DFT results

- NiAl (Pm-3m), S trapped at a vacancy of Al, S next to 8 Ni and 6 Al, including the vacancy's formation, S taken from S2 gas, removed Al referred to the pure element: PBEsol on rescaled r²SCAN geometries (remark: not checked against measurements) E_sol (no ZPE) 1.41 eV, solution energy with zero-point vibrational energy (ZPVE) evaluated at the r2SCAN level 1.40 eV
- amorphous multicomponent oxide with In, Ga and Zn cations in a mole ratio of 1:2:1, O atom (bonded to 2 In and 2 Zn; 3.28 Å from the defect) at an O vacancy holding one H (charge +1; as H on metal; the missing O was bonded to 1 In, 2 Ga and 1 Zn; nearest metals Zn at 1.9 Å, In at 2.0 Å, Ga at 2.4 Å, Ga at 2.9 Å and Ga at 3.2 Å): HSE06 on r²SCAN geometries (remark: such values missed their lab check; a learned potential made the glass; includes a lasting rearrangement of the glass) ¹⁷O NMR quadrupolar coupling parameter C_Q -2.51 MHz
- [Ru(C₂H₄N₄)(H₂O)₅]3+ (solvent: water), octahedral, doublet, ligand bound by 1 ring N, protonated at ring N; ligand, in any protonation state: 3-amino-1,2,4-triazole: ωB97M-V/SMD//B3LYP-D4 with no outer waters IAO-derived charge on the ruthenium atom 1.37 e, intrinsic atomic orbital charge on the 3-amino-1,2,4-triazole ligand 0.49 e, IAO group charge averaged over the water ligands 0.23 e, maximum hydrogen IAO charge 0.456 e, spin population ρ_s(Ru) 0.88
- In-Ga-O in the amorphous phase (In:Ga at. ratio 1:5), In atom (bonded to 5 O and 1 H; to 6 O without the defect; 1.98 Å from the defect) at an O vacancy holding one H (charge +1; as H on metal; the missing O was bonded to 1 In and 3 Ga; nearest metals Ga at 2.0 Å, In at 2.3 Å, Ga at 2.4 Å, Ga at 2.9 Å and In at 3.6 Å): LAK on r²SCAN geometries (remark: such values missed their lab check, which had only other elements; a learned potential made the glass) ¹¹⁵In quadrupole coupling C_Q (eQV_zz/h) 138 MHz
- SiHF₃ adsorbate on the Co/Si-terminated CoSi(100) facet: r²SCAN+rVV10//rev-vdW-DF2 (remark: the same calculation in rev-vdW-DF2 missed its lab check on binding energies; the slab's lower magnetic state isn't used) adsorption Gibbs free energy ΔG_ads(T, p) at T = 200 °C and p = 10 Pa, harmonic approximation -0.24 eV, adsorption Gibbs free energy ΔG_ads(T, p) at T = 300 °C and p = 10 Pa, harmonic approximation 0.00 eV, adsorption Gibbs free energy ΔG_ads(T, p) at T = 400 °C and p = 10 Pa, harmonic approximation 0.24 eV
- ligand-exchange intermediate for HfI₄(g) + BH₃(g) → HfHI₃(g) + BH₂I(g), total spin 0, having both the existing and the new bonds: ωB97X-D3(BJ) d(B–I) for the bond formed by the reaction 2.27 Å, Mayer bond order of the B–I bond formed in the reaction 0.81
- AlN (wurtzite), Zn content 8.33% and Ti content 8.33% of cation sites, (0001) film, biaxial strain ε = -1%, one Al₄₀Zn₄Ti₄N₄₈ quasirandom cell, no domain walls: DFT-PBEsol (remark: the same calculation in r2SCAN+rVV10 missed its lab check) effective thin-film piezoelectric coefficient d33,f (substrate-clamped, along the surface normal) 4.77 pm/V
- gaseous IrOF, name: fluorooxoiridium: binary-encounter-Bethe (BEB) theory on Hartree-Fock orbitals with an ωB97M-V threshold (remark: not checked against measurements; Hartree-Fock's electronic state may differ from DFT's) electron-impact total ionization cross section (TICS) at 100 eV 6.72 Å², electron-impact total ionization cross section (TICS) at 200 eV 5.88 Å², electron-impact total ionization cross section (TICS) at 500 eV 3.75 Å², electron-impact total ionization cross section (TICS) at 1000 eV 2.36 Å²